Simulation summary

According to DFT-r2SCAN, Sc6As2PSe3 in C2/m has a computed bandgap energy of 0.00 eV.
According to r²SCAN+D4, ordered Cd0.375Hg0.25Zn0.375S in P3m1 ((0001) in-plane biaxial strain of -3%) has a computed bandgap energy of 0.89 eV.